DFT results

At the DFT (r2SCAN) level, a (101) slab of Ag₂HgBr₄ (I4̄2m, tetragonal) (16.1 Å slab) shows a valence band maximum below the vacuum level of 6.77 eV. At the DFT-PBEsol level, TiPdGe (P63mc) shows a compression modulus of 150 GPa.